r2SCAN+rVV10 predicts that a single Cu adatom at a triangular-microfacet step edge (B step) on the (0001) face of Mg (remark: the adatom is metastable, as it's lower once it enters or rearranges the surface) has a d_NN(Mg) at the step foot of 2.47 Å and an absolute Hirshfeld spin magnetic moment at the base of the step of 0.00 Bohr magnetons.